Simulation summary

LuSc₂InN₄ (space group P2/m) | B3LYP | computed band gap: 2.28 eV